Calculated properties

rev-vdW-DF2 predicts that Mo(HN(CH3)2)(N(CH3)2)2(NH) adsorbed on Mo/N-terminated β-Mo2N(001) has a nearest surface N distance from adsorbate Mo of 2.03 Å, a shortest molybdenum-molybdenum bond from adsorbate to surface of 2.58 Å, a nearest surface Mo distance from adsorbate N of 2.14 Å, a longest Mo-N bond length in the adsorbate of 2.37 Å and a longest C-N bond length in the adsorbate of 1.48 Å.